Computed values

Hf₂ZrTiO₈ (Cmm2, no. 35)
functional: HSE06
computed direct band gap: 4.304 eV

Mg₄ZnO₅ (I4/m, no. 87)
functional: PET-MAD-S 1.6 (machine-learned potential)
remark: without LO-TO splitting
top zone-centre optical mode: 530 cm-1

delafossite RhPdO₂
functional: AM05
mean atomic volume: 11.8 Å3/atom

MgZnRh₂N₂ (P4/mmm, no. 123)
functional: HSE06
lowest Γ-point phonon frequency excluding acoustic modes (imaginary reported as negative): 44.54 cm-1